First-principles data

* monoclinic NdNbO₄ in C2/c, #15, (010) facet, top layer 2 O, then Nd: r²SCAN outer atoms move out from slab middle (O) -0.05 Å
* orthorhombic Sr₅In₂Bi₆ in Pbam, #55, (010) facet, top layer Sr, then Bi: r²SCAN+rVV10 outer atoms move out from slab middle (Sr) -0.38 Å